First-principles data

hexagonal WNi3 (P6_3/mmc, hexagonal) by HISS -> computed band gap 0.00 eV
K2CdSnS4 (I-42m), at 6 GPa by LMBJ -> computed band gap 3.34 eV [experiment: K2CdSnS4 (monoclinic) at ambient pressure: band gap = 2.2 eV]
CdAlPS (R3m) by DFT-HSE06 -> computed band gap 2.81 eV
tetragonal Cd2SSe (P-4m2, tetragonal), +3% equibiaxial strain in (110) by GW (G0W0 from HSE06) -> computed band gap 1.82 eV
trigonal TiSn2Se6 (P-31m, trigonal) by HSE06+D3(BJ) (remark: doubtful) -> computed band gap 0.20 eV
NbAu3 (P4/nmm) by PBEsol+DMFT -> computed band gap 0.00 eV
tetragonal ScPt2 (I4/mmm, tetragonal) by LDA (VWN) -> computed band gap 0.00 eV [experiment: ScPt2 (Laves, Fd-3m): band gap = 0 eV (a metal, no gap)]
MgYPdGa (F-43m) by DFT-HSE06 -> computed band gap 0.00 eV
orthorhombic CaSnSeTe (Pmm2, orthorhombic), at the lattice parameters of SrSnSeTe by HSEsol -> computed band gap 0.69 eV
tetragonal LaLuV2O8 (I-4m2, tetragonal) by DFT-HSE06 -> computed band gap 4.62 eV
cubic Nb6AlBi (Pm-3, cubic) by DFT-HSE06 -> computed band gap 0.00 eV
orthorhombic Sc2HfZrTi4Sb4 (Amm2, orthorhombic) by DFT (LDA) -> computed band gap 0.00 eV
trigonal TlInMo2O8 (P-3m1, trigonal) by DFT-HSE06 -> computed band gap 5.74 eV
monoclinic In5P4Sb (Cm, monoclinic), under uniaxial strain of +2% in the [100] direction by DFT-PBEsol -> computed band gap 0.00 eV
Ag2AlBSe4 (I-4) by PBEsol+D3(BJ) -> computed band gap 1.21 eV
β-Ga2O3 (C2/m) by DFT-HSE06 -> computed band gap 4.11 eV [experiment: band gap = 4.8 eV (approximate)]
InSe (Pnnm) by LC-ωPBE -> computed band gap 5.76 eV [experiment: InSe (phase not stated): band gap = 1.2 eV]
cubic rubidium trifluorozincate by DD-RSH-CAM -> computed band gap 10.54 eV
TbMn2Si2 (I4/mmm) by DFT-PBEsol (remark: not the ground state) -> computed band gap 0.00 eV
tetragonal TiSiC2 (P-4m2, tetragonal) by HSEsol -> computed band gap 1.55 eV
monoclinic VTaGe4 (C2/m, monoclinic), at 20 GPa by HSE12s -> computed band gap 0.00 eV
CrB-type yttrium monosilicide, under biaxial strain of +3% in the (100) plane, other dimensions fixed by PBEsol+SOC -> computed band gap 0.00 eV [experiment: unstrained YSi (Cmcm): band gap = 0 eV (metallic, no gap)]
tetragonal CaNiSn3 (I4mm, tetragonal) by r2SCAN+SOC -> computed band gap 0.00 eV
hexagonal Ta5MoN6 (P-6, hexagonal) by DFT (LDA) -> computed band gap 0.00 eV
tetragonal TaRu3Si2 (P4/mmm, tetragonal) by DFT (LDA) -> computed band gap 0.00 eV
AgAlO2 (P63/mmc), -0.75% biaxial strain in the (11-20) plane by DFT-HSE06 -> computed band gap 2.96 eV [experiment: unstrained AgAlO2 (β, cristobalite type): band gap = 2.83 eV]
orthorhombic SrO3 (Aea2, orthorhombic), at 15 GPa by DFT-r2SCAN -> computed band gap 3.13 eV
tetragonal CaNiGa6 (P4/mmm, tetragonal), at the lattice parameters of CaAuGa6 by DFT-HSE06 -> computed band gap 0.00 eV
orthorhombic KVBr5Cl (Imm2, orthorhombic) by r2SCANh -> computed band gap 1.25 eV
monoclinic LuInNb2O8 (Cm, monoclinic) by LC-ωPBE -> computed band gap 10.45 eV
PdSe2F (C2221), +3% uniaxial strain along [100] by DFT-HSE06 -> computed band gap 0.00 eV
CSe (P213) by DFT-HSE06 -> computed band gap 2.41 eV